## Cu(100) with Co in a quarter of its top layer
r2SCAN+rVV10 results
remark: the added element's arrangement is assumed
WF: 4.60 eV